According to RPBE//rev-vdW-DF2, the elementary step SiH4* → SiH3* + H* on Si-covered Ru(10-15) with 5.9 preadsorbed Si atoms per nm² (supercell area of 1.35 nm²) (remark: not checked against measurements; it may split as it lands) has a reaction energy relative to isolated adsorbed species, without coadsorbate interactions of -1.00 eV. At the RPBE//rev-vdW-DF2 level, the reaction CH3CH2I* → CH2CH2I* + H* on Ir(111) precovered with 1.9 hfac per nm² (1.61 nm² cell, hfac: hexafluoroacetylacetonate) (remark: not checked against measurements) shows a reaction energy relative to isolated adsorbed species, without coadsorbate interactions of 0.09 eV. At the RPBE//rev-vdW-DF2 level, the dissociation of adsorbed CH3OH to adsorbed CH2OH and H on Rh(111) with 1.9 preadsorbed acetylacetonate ligands per nm² (1.57 nm² cell, acac: acetylacetonate) (remark: not checked against measurements) shows a reaction energy relative to isolated adsorbed species, without coadsorbate interactions of 0.38 eV. At the RPBE//rev-vdW-DF2 level, the decomposition of surface-bound CH3OH to surface-bound CH2OH and H on Mo(321) with 3.0 coadsorbed (CH3)3CN per nm² (supercell area of 1.67 nm²) (remark: not checked against measurements; the layer has a lower arrangement that the search missed; the search may have missed a lower arrangement of the layer) shows a reaction energy relative to isolated adsorbed species, without coadsorbate interactions of -0.61 eV.